With r²SCAN+rVV10, we obtain for a surface O atom (bonded to 3 Al, and to B of the adsorbate; 0.1 Å above the adsorbate-free surface's top heavy atom) beside intact adsorbed BMe3 on clean α-Al2O3(0001) (0.73 nm⁻² coverage) a shortest O–Al bond of 1.77 Å, a maximum bond distance r_max(O–Al) of 2.08 Å and a r(O_surf–B_ads) of 1.67 Å.